{"formula": "Li substituted at the W position in non-crystalline W36Si14N50", "case": "site-averaged", "xc": "r2SCAN meta-GGA", "remark": "not checked against measurements; a learned potential made the glass; the glass settled further at some sites; sites were chosen for an easy hop of the host's atom", "barrier to hop into a neighbouring W vacancy [eV]": 0.36}